Computed values

[HSE06] substitutional Cl at the O site in amorphous In2O3 (remark: a learned potential made the glass; not checked against measurements; the sites that gave a value needn't be typical; some of the neutral vacancies are shallow in r2SCAN, and may ionise in a larger cell): standard deviation over sites of the Fermi level, counted upwards from the conduction band minimum, at which the ion takes two electrons and parts into a neutral O vacancy and a distant ion (charge +1) = 0.12 eV